Calculated properties

PBEsol ΔSCF on r2SCAN+rVV10 geometries predicts that a surface W atom (bonded to H and 10 W; level with the adsorbate-free surface's top heavy atom) beside intact adsorbed (benzene)(1,3-cyclohexadiene)ruthenium on bare W(110) surface (surface concentration Γ = 0.88 nm⁻²) (remark: its lab check passed, but had no case like this; partly dissociated, with a bond stretched by over 18%) has a core-level W 4f7/2 binding energy (from the Fermi level, calibrated to one measured line) of 31.22 eV and a core-level W 4f7/2 binding-energy shift (relative to the substrate's own line) of -0.17 eV.